First-principles data

TaNi2Al5 (I4/mmm), W substituting for Ta, 1 in 5 / PBEsol / density of states within about 0.4 eV of the Fermi energy: 0.360 states/eV per atom
PuZn2 (Fd-3m), Hf substituting for Pu, 1 in 8 / MS-B86bl / density of states within about 0.4 eV of the Fermi energy: 1.579 states/eV per atom / spin polarisation in the vicinity of the Fermi level: 67.38 % / total spin moment ms of the cell: 39.01 μ_B / max. atomic spin moment ms: 5.292 μ_B